Crystal	Space group	Method	Result
Nb3S2	I4/mmm	rev-vdW-DF2	sliding barrier ΔE_slide 10.95 meV Å⁻²; barrier height for layer gliding (at the higher-barrier gap where there are two) 10.95 meV Å⁻²
beta-As2Te3	R-3m	r²SCAN+D4	sliding barrier ΔE_slide 2.09 meV Å⁻²